First-principles data

r²SCAN run on monoclinic RbH2PO4·H2O (P21/c, No. 14) finished: Pugh's ductility index (B/G) = 1.62, longitudinal speed of sound = 3.80 km/s, shear sound velocity = 2.21 km/s, average sound velocity = 2.45 km/s, θ_Debye = 323 K, theoretical minimum κL = 0.89 W m⁻¹ K⁻¹
r²SCAN run on NiRu4Ir (Amm2) (remark: metallic, and in good metals electrons carry most of the heat) finished: Pugh's ductility index (B/G) = 1.98, longitudinal speed of sound = 6.29 km/s, shear sound velocity = 3.46 km/s, average sound velocity = 3.85 km/s, θ_Debye = 485 K, theoretical minimum κL = 1.3 W m⁻¹ K⁻¹
r²SCAN run on cubic AlRh2Y (Fm-3m, No. 225) (remark: metallic, and in good metals electrons carry most of the heat) finished: Pugh's ductility index (B/G) = 2.70, longitudinal speed of sound = 5.29 km/s, shear sound velocity = 2.63 km/s, average sound velocity = 2.96 km/s, θ_Debye = 346 K, theoretical minimum κL = 0.91 W m⁻¹ K⁻¹
r²SCAN run on CuNiSeS (R3m) (remark: metallic, and in good metals electrons carry most of the heat) finished: Pugh's ductility index (B/G) = 4.38, longitudinal speed of sound = 4.33 km/s, shear sound velocity = 1.81 km/s, average sound velocity = 2.05 km/s, θ_Debye = 232 K, theoretical minimum κL = 0.64 W m⁻¹ K⁻¹